Simulation summary

According to DFT (r2SCAN), PbO2 in C2/m has a shortest Pb nearest-neighbour distance of 2.153 Å and a maximum first-shell bond length around lead of 2.230 Å.